Simulation summary

According to DFT-r2SCAN, P on Si's site next to a vacancy of Si in alpha-quartz SiO2 (P3221) (net spin 1 μB at charge 0 and 0 μB at charge -1, in a metastable form at charge -1) (remark: one vibration describes it poorly; such values missed their lab check) has a S (q = 0, from the q = -1 geometry) of 35, an effective phonon energy at charge 0, 0/-1 configuration coordinate of 26 meV, a S (q = -1, from the q = 0 geometry) of 73, an effective phonon energy at charge -1, 0/-1 configuration coordinate of 45 meV and a 0 K emission peak width (FWHM) for capture of a VBM hole by the -1 charge state of 0.50 eV.